3-layer stack of WSi2N4 in AbBcBbA CaAbAaC AbBcBbA stacking, bottom-up stacking notation, uppercase anions by LDA (remark: not checked against measurements; the LDA lacks long-range dispersion) -> interlayer binding energy E$_b$ per interface 9.75 meV Å⁻²
a bilayer of H-MoSTe (S-Mo-Te from the bottom) on WSe2 sliding from AbA BaB to AbA CbC stacking, sites lettered from the bottom, anions in capitals, strained to a common lattice by rev-vdW-DF2 (remark: not checked against measurements; sensitive to the choice of valence shells) -> interlayer E$_{bind}$ for AbA BaB stacking 22.74 meV Å⁻², interlayer slip barrier from AbA BaB stacking 20.54 meV per unit cell, area-normalized sliding barrier from the AbA BaB state 2.152 meV Å⁻², E$_{barrier}$ (sliding from AbA CbC) 10.53 meV per unit cell, maximum interlayer shear stress for sliding out of AbA BaB stacking 493 MPa